Computed values

| Crystal | Space group | System | Theory | CBM depth below vacuum [eV] |
|---|---|---|---|---|
| trigonal CaH<sub>2</sub>O<sub>2</sub> | P-3m1 | atomically thin sheet, 1 layer thick | vdW-DF-cx | 0.89 |